With ωB97M-V/SMD//B3LYP-D4 with 12 explicit outer waters, we obtain for [In(C₂H₄N₄)(OH)(H₂O)₄]2+ (solvent: water) (octahedral, singlet, ligand bound by 1 ring N, protonated at ring N; ligand, in any protonation state: 3-amino-1,2,4-triazole) a total intrinsic atomic orbital charge on the outer waters of 0.55 e.
With r²SCAN, we obtain for an In atom (bonded to 5 O; to 6 O without the defect; 2.56 Å from the defect) at an O vacancy holding two H (charge +2; as one H on metal and a hydroxyl; the missing O was bonded to 2 In, 1 Ga and 1 Zn; nearest metals Ga at 1.9 Å, In at 2.2 Å, In at 2.6 Å, Zn at 2.6 Å and Zn at 3.5 Å) in amorphous InGaZnO4 of low density (4.75 g/cm³) (remark: such values missed their lab check, which had only other elements; a learned potential made the glass) a quadrupole coupling C_Q of ¹¹⁵In of 252 MHz and a field-gradient asymmetry η of 0.34.